According to r2SCAN+rVV10, the (10-14) surface of CdSnAs2 (R-3m) has a surface energy of 0.58 J/m2.
At the r²SCAN level, the (110) surface of TiW2Al (Fm-3m) (remark: perhaps lowered by a distortion) shows a surface energy of 1.93 J/m2.
At the r²SCAN level, the (100) surface of double perovskite Cs2BiCuCl6 (Fm-3m) shows a surface energy of 0.21 J/m2.
At the r2SCAN+rVV10 level, the BiI$_{2}$F(01-11) surface (P-3m1) (remark: may be polar) shows a surface energy of 0.38 J/m2.
According to r2SCAN+rVV10, the K$_{2}$AuBi(110) surface (Cmcm) has a surface energy of 0.38 J/m2.
At the r²SCAN level, the Mn$_{4}$RhAl(113) surface (Amm2) shows a surface energy of 1.63 J/m2.
At the r²SCAN level, the Li$_{6}$LaAs$_{3}$(0001) surface (R-3m) (remark: may be polar) shows a surface energy of 0.70 J/m2.
According to r²SCAN, the AgCrS$_{2}$(20-21) surface (P6$_{3}$mc) (remark: may be polar) has a surface energy of 0.64 J/m2.
According to r²SCAN, the (012) surface of LiGaS2 (Pca21) has a surface energy of 0.62 J/m2.
According to r²SCAN, the (331) surface of half-Heusler LiInGe (F-43m) has a surface energy of 0.71 J/m2.
At the r2SCAN+rVV10 level, the (100) surface of CsInO2 (I-42d) shows a surface energy of 0.97 J/m2.
At the r²SCAN level, the W$_{4}$Tc(312) surface (I4/m) shows a surface energy of 3.48 J/m2.
At the r2SCAN+rVV10 level, the (11-26) surface of K2Sb2Te3 (R-3m) (remark: perhaps lowered by a distortion) shows a surface energy of 0.02 J/m2.
According to r²SCAN, the (310) surface of Rb2HgSn (Cmcm) has a surface energy of 0.25 J/m2.
At the r2SCAN+rVV10 level, the (114) surface of BaCdInBi2 (I-4m2) shows a surface energy of 0.34 J/m2.
At the r2SCAN+rVV10 level, the (116) surface of Ba2Zn2Be2Mn2As2Te5 (I-4m2) (remark: perhaps lowered by a distortion) shows a surface energy of 0.77 J/m2.
At the r²SCAN level, the ZrTiCr$_{2}$Ge$_{2}$(120) surface (Pmn2$_{1}$) shows a surface energy of 1.65 J/m2.
According to r2SCAN+rVV10, the (11-23) surface of Lu3RhO6 (R-3) (remark: may be polar) has a surface energy of 1.82 J/m2.
At the r²SCAN level, the (010) surface of Cs4Mg3F10 (Cmce) shows a surface energy of 0.40 J/m2.
At the r²SCAN level, the Li$_{8}$Au(110) surface (I4/mmm) shows a surface energy of 0.46 J/m2.
At the r²SCAN level, the BaFeCoAs$_{2}$(001) surface (I-4m2) shows a surface energy of 0.65 J/m2.
According to r2SCAN+rVV10, the Cu$_{3}$ZnTe$_{4}$(100) surface (Cm) has a surface energy of 0.48 J/m2.
At the r²SCAN level, the MnFe$_{2}$B$_{2}$(041) surface (Cmmm) shows a surface energy of 2.70 J/m2.
At the r²SCAN level, the Ta$_{2}$NbCo$_{9}$(10-11) surface (R-3m) shows a surface energy of 2.69 J/m2.